Calculated properties

We ran HSE06 on TiZrO4 [P2_1/m, monoclinic] (SL with (m, n) = (4, 4)) and found that its average distance d_avg from Ti to the 6 nearest atoms is 1.985 Å and its average distance d_avg from Zr to the 6 nearest atoms is 2.085 Å.